We ran PET-MAD-S 1.6 (machine-learned potential) on V₄GaGeC₂ in P6̄m2, No. 187 and found that its energy of formation is -0.59 eV per atom.
When Ga₂Al₃N₃P₂ in R3m, No. 160 is calculated with optB86b-vdW, the density of states within about 0.4 eV of the Fermi level is 0.079 states/eV per atom.
When a (112̄0) slab of Mg₃Y₄Bi in R3̄m, No. 166 (slab thickness = 8.0 Å) is calculated with r2SCAN meta-GGA, the work function is 3.63 eV.
When the (100) surface of Rb2CuTaS4 in Fddd (5.5 Å film) is calculated with HSE12s+SOC, the ionization potential is 4.64 eV.